First-principles data

[rev-vdW-DF2 + harmonic transition-state theory] outward hopping of O atoms at the Ti5Si3(0001) surface with Si/Ti termination, O coverage 10.4 nm⁻² (5 per cell), least strongly bound atom, lowest-energy site at depth 2.15–4.3 Å → lowest-energy subsurface site at depth ≤ 2.15 Å, others stay on the surface (remark: not checked against measurements): log10 of the rate constant in s⁻¹ (200 °C) = -15.9, log10 of the rate constant in s⁻¹ (300 °C) = -10.9, log10 of the rate constant in s⁻¹ (400 °C) = -7.3